Simulation summary

- cubic TiC (100)/tetragonal InGaAs2 (100) [zincblende (110)]: r²SCAN+rVV10 shortest distance across 2.00 Å, interface dipole 0.389 eV
- face-centered cubic Au (111)/orthorhombic InS (010): r²SCAN+rVV10 shortest distance across 2.44 Å, interface dipole -0.896 eV
- cubic FeNi3 (100)/trigonal GeO2 (10-11): r²SCAN+rVV10 shortest distance across 1.95 Å
- monoclinic NbAs2 (20-1)/tetragonal HgCdTe2 (001) [zincblende (100)]: r²SCAN+rVV10 shortest distance across 2.81 Å, interface dipole 0.427 eV